DFT results

[r2SCAN] In5 P4 Sb1 in I4̄m2, biaxially strained by -1% in the (001) plane: lattice constant a = 4.228 Å, lattice constant c = 30.45 Å, density = 5.001 g/cm³, mean distance to the nearest neighbour = 2.588 Å, shortest distance from Sb to its first shell of neighbours = 2.763 Å, longest distance from Sb to its first shell of neighbours = 2.763 Å
[r2SCAN] Al4 Co5 Sn1 in P4/mmm: elastic constant C33 = 294.1 GPa, elastic constant C44 = 97.77 GPa, Poisson's ratio (Hill average) = 0.268, longitudinal speed of sound in a polycrystal = 6.741 km/s, transverse speed of sound in a polycrystal = 3.796 km/s, elastic Debye temperature = 549.5 K